Computed values

Crystal, Symmetry, System, Functional, Remark, Orientationally averaged effective hole mass (harmonic average) [m_0]
Sr2SnS4, Ama2, -2% uniaxial strain along [100], r2SCAN, doubtful, 1.605